Computed values

compound; symmetry; theory; remark; result
intermetallic Mg2Rh; Pnma; r²SCAN; -; "wavelength (dip in reflectance) 390 nm; reflectance (dip in reflectance) 44 %"
Cu2IrGa; F-43m; r²SCAN; -; "nearest neighbours (Cu–Cu) 2.56 Å; nearest neighbours (Cu–Ga) 2.56 Å; nearest neighbours (Cu–Ir) 2.56 Å"
barium yttrium nickel oxide BaY2NiO5; Immm; r²SCAN+U; -; largest spin moment within a sphere 1.61 μB
strontium gold gallium germanide Sr2Au3GaGe4; P-4m2; r²SCAN; -; "states at the Fermi level per eV per atom of its element (Sr 4d) 0.18; states at the Fermi level per eV per atom of its element (Au 5d) 0.089; states at the Fermi level per eV per atom of its element (Ga 4s) 0.072; states at the Fermi level per eV per atom of its element (Ga 4p) 0.12; states at the Fermi level per eV per atom of its element (Ge 4s) 0.037; states at the Fermi level per eV per atom of its element (Ge 4p) 0.31"
intermetallic Ti3Zn2; I4/mmm; r²SCAN; -; "unscreened plasma energy of free electrons 3.69 eV; least unscreened plasma energy over polarisations 2.37 eV; lowest plasmon 15.49 eV; plasmonic quality −ε1/ε2 at 633 nm 0.04; sunlight absorbed by an opaque piece 42 %; daylight through a 10 nm film 23 %"
aluminum chromium oxide Al3CrO6; Pc; r²SCAN+U; -; mean spins with what they induce (Cr) 3 μB
SrFeOS; P2_1/m; HSE06; -; calculated band gap 2.65 eV
strontium titanium fluoride SrTiF5; C2/c; r²SCAN+U; elastically unstable; density 4.12 g/cm³